Hg3ZnSSe3 (No. 160)
functional: PBE
density: 6.999 g/cm³
mean distance to the nearest neighbour: 2.517 Å
lattice constant a: 8.576 Å
lattice constant c: 10.46 Å
mean distance from the Hg site to its 4 nearest neighbours: 2.677 Å

In5Al2P2As5 (No. 160), -1% uniaxial strain along [0001]
functional: PBEsol
lattice constant a: 4.190 Å
lattice constant c: 71.03 Å
density: 4.912 g/cm³
mean distance to the nearest neighbour: 2.527 Å
shortest distance from As to its first shell of neighbours: 2.439 Å
longest distance from As to its first shell of neighbours: 2.633 Å

MgCoO2 (No. 47), -2% biaxial strain in the (100) plane
functional: PET-OMat-S (machine-learned potential)
volume: 9.5 Å³/atom

β-TaNO (P21/c), +1% uniaxial strain along [100]
functional: SevenNet-l3i5 (machine-learned potential)
energy relative to the unstrained cell: 0.862 meV/atom
uniaxial stress, positive in tension: 2.527 GPa

TaCl4 (No. 124)
functional: MACE-MPA-0 (machine-learned potential)
energy of formation: -1.34 eV/atom
expt.: TaCl4 (phase not stated): formation enthalpy -702 kJ/mol, or -1.46 eV/atom

L21 MnNi2Si
functional: PBE
density of states within about 0.2 eV of the Fermi level: 0.684 states/eV per atom
mean Fermi velocity: 3.920 10⁵ m/s
spin polarisation near the Fermi level: -30.65 %
largest spin moment on one atom: 3.179 μB

CaCO3 (Pnma), +1.6% biaxial strain in the (001) plane
functional: PBEsol
remark: doubtful: the differences between the cells may be largely numerical noise or rounding
mean electron mass: 1.38 m_e

Ge2SbScSe5, sheet
functional: WC
remark: doubtful
electron affinity: 4.29 eV

Ti3WIrCu5 (No. 38)
functional: PET-MAD-S 1.6 (machine-learned potential)
remark: without LO-TO splitting
top optical phonon: 279 cm-1

TiVO4 (Imm2)
functional: AM05
remark: doubtful: it includes the strain energy of another functional's geometry
energy relative to the P21/c structure: 2.03 meV/atom

Sc2InAl3N6 (No. 38), +2% biaxial strain in the (001) plane
functional: PBEsol
calculated smallest direct gap: 0.817 eV

NaSb (No. 123)
functional: LDA+SOC
calculated band gap: 0.00 eV
expt.: NaSb (P21/c): band gap 0.82 eV

CoAgRu2 (No. 191)
functional: MACE-MPA-0 (machine-learned potential)
energy of formation: 1.15 eV/atom

Co3Pd2 (No. 139), no spin
functional: PBEsol
lattice constant a: 2.587 Å
lattice constant c: 17.68 Å
density: 10.94 g/cm³
mean distance to the nearest neighbour: 2.488 Å

cadmoselite (CdSe), -1.5% uniaxial strain along [0001]
functional: PBEsol
lowest optical phonon at the zone centre (negative if imaginary): 32.12 cm⁻¹

AlGa3O6 (No. 8), +2% uniaxial strain along [001]
functional: PET-MAD-S 1.6 (machine-learned potential)
volume: 10.3 Å³/atom